Simulation summary

P42/nmc tetragonal HfO2, La on 6.25% of cation sites, compensating O vacancies on 1.56% of O sites, clamped to the polar phase's (111) plane at -2% biaxial strain, in its own lowest orientation, one quasi-random Hf30La2O63 cell by r2SCAN (remark: the same calculation in r2SCAN+rVV10 missed its lab check; the tetragonal cell is distorted, and is tetragonal only on average) → relative energy (polar Pca2_1 film = 0) 14.8 meV per formula unit
tetragonal (P42/nmc) Hf0.5Zr0.5O2 with Gd on 12.5% of the cation sites and compensating vacancies on 3.12% of the O sites, clamped to the polar phase's (111) plane at 0% biaxial strain, in its own lowest orientation, one quasi-random Hf14Zr14Gd4O62 cell by LDA (remark: the same calculation in r2SCAN+rVV10 missed its lab check; the tetragonal cell is distorted, and is tetragonal only on average; nearer to cubic than to tetragonal) → relative energy (polar Pca2_1 film = 0) -35.8 meV per formula unit
P42/nmc tetragonal ZrO2:N (3.12% of anion sites) with charge-compensating V_O (1.56% of O sites), clamped to the polar phase's (111) plane at +2% biaxial strain, in its own lowest orientation, Zr32O61N2 cell by LDA (remark: the same calculation in r2SCAN+rVV10 missed its lab check; the tetragonal cell is distorted, and is tetragonal only on average) → relative energy (polar Pca2_1 film = 0) -5.7 meV per formula unit
antipolar orthorhombic (Pbca) HfO2 with Ba on 6.25% of the cation sites and compensating vacancies on 3.12% of the O sites, clamped to the polar phase's (001) plane at +2% biaxial strain, in its own lowest orientation, one quasi-random Hf30Ba2O62 cell by PBEsol (remark: not checked against measurements) → relative energy (polar Pca2_1 film = 0) -38.1 meV per formula unit
polar orthorhombic (Pca21) HfO2 with Gd on 6.25% of the cation sites and compensating vacancies on 1.56% of the O sites, clamped to the polar phase's (001) plane at +3% biaxial strain, in its own lowest orientation, one quasi-random Hf30Gd2O63 cell by PBEsol (remark: not checked against measurements) → relative energy (polar Pca2_1 film = 0) -24.7 meV per formula unit
monoclinic P21/c ZrO2 doped with 12.5% Ti on the cation sites, clamped to the polar phase's (001) plane at +2% biaxial strain, in its own lowest orientation, one quasi-random Zr28Ti4O64 cell by r²SCAN+rVV10 (remark: not checked against measurements) → relative energy (polar Pca2_1 film = 0) -56.8 meV per formula unit
P42/nmc tetragonal HfO2, Gd on 12.5% of cation sites, compensating O vacancies on 3.12% of O sites, clamped to the polar phase's (001) plane at 0% biaxial strain, in its own lowest orientation, one quasi-random Hf28Gd4O62 cell by PBEsol (remark: the same calculation in r2SCAN+rVV10 missed its lab check; the tetragonal cell is distorted, and is tetragonal only on average) → relative energy (polar Pca2_1 film = 0) 1.5 meV per formula unit
HfO2:Nd (Pca2₁, 6.25% cation-site substitution, 1.56% of O sites vacant for charge balance), clamped to the polar phase's (001) plane at -2% biaxial strain, in its own lowest orientation, one quasi-random Hf30Nd2O63 cell by r2SCAN (remark: not checked against measurements) → relative energy (polar Pca2_1 film = 0) -22.5 meV per formula unit
defective monoclinic ZrO2 (P21/c) containing non-charge-compensated O vacancies, 1.56% of O sites, clamped to the polar phase's (001) plane at +2% biaxial strain, in its own lowest orientation, Zr32O63 cell by PBEsol (remark: not checked against measurements) → relative energy (polar Pca2_1 film = 0) -76.2 meV per formula unit
polar Pca2₁ orthorhombic Hf0.5Zr0.5O2, clamped to the polar phase's (011) plane at 0% biaxial strain, in its own lowest orientation, one quasi-random Hf16Zr16O64 cell by LDA (remark: not checked against measurements) → relative energy (polar Pca2_1 film = 0) 0.0 meV per formula unit
Hf0.5Zr0.5O2:Ba (Pca2₁, 3.12% cation-site substitution, 1.56% of O sites vacant for charge balance), clamped to the polar phase's (111) plane at -2% biaxial strain, in its own lowest orientation, one quasi-random Zr16Hf15BaO63 cell by r2SCAN (remark: not checked against measurements) → relative energy (polar Pca2_1 film = 0) 0.0 meV per formula unit
monoclinic P21/c Hf0.5Zr0.5O2 with 3.12% cation-site Zn doping and 1.56% of O sites vacant for charge compensation, clamped to the polar phase's (001) plane at -2% biaxial strain, in its own lowest orientation, one quasi-random Zr16Hf15ZnO63 cell by LDA (remark: not checked against measurements) → relative energy (polar Pca2_1 film = 0) -30.0 meV per formula unit
antipolar orthorhombic (Pbca) HfO2 with La on 12.5% of the cation sites and compensating vacancies on 3.12% of the O sites, clamped to the polar phase's (001) plane at +2% biaxial strain, in its own lowest orientation, one quasi-random Hf28La4O62 cell by r²SCAN+rVV10 (remark: not checked against measurements; the polar phase is strongly distorted) → relative energy (polar Pca2_1 film = 0) -14.7 meV per formula unit
polar Pca2₁ phase of ZrO2 with 6.25 cat.% La and 6.25 cat.% Ta, clamped to the polar phase's (001) plane at +2% biaxial strain, in its own lowest orientation, one quasi-random Zr28La2Ta2O64 cell by LDA (remark: not checked against measurements) → relative energy (polar Pca2_1 film = 0) -8.6 meV per formula unit
Hf0.5Zr0.5O2:Mg (Pca2₁, 6.25% cation-site substitution, 3.12% of O sites vacant for charge balance), clamped to the polar phase's (001) plane at -2% biaxial strain, in its own lowest orientation, one quasi-random Hf15Zr15Mg2O62 cell by HSE06 on r²SCAN+rVV10 geometries (remark: not checked against measurements) → relative energy (polar Pca2_1 film = 0) -29.0 meV per formula unit
ZrO2:Zn (Pca2₁, 3.12% cation-site substitution, 1.56% of O sites vacant for charge balance), clamped to the polar phase's (001) plane at +2% biaxial strain, in its own lowest orientation, one quasi-random Zr31ZnO63 cell by HSE06 on r²SCAN+rVV10 geometries (remark: not checked against measurements) → relative energy (polar Pca2_1 film = 0) -14.0 meV per formula unit